Crystal; System; Theory; Remark; Weight of the assigned motion in the band [%]
α-cristobalite SiO2(101) with 4.9 single silanols per nm²; "band of the bend of OH bonded to Si (mixed with the motion of the slab's own bonds; Si-O stretch of OH bonded to Si; the lower in wavenumber of 2 such; 2 modes per cell) at the reacting site after the step O-H* + HfCl4 → O-HfCl3* + HCl, 1.6 nm² cell"; r2SCAN+rVV10; "the product may have lower forms; less sure, as it couples to atoms that were held"; 66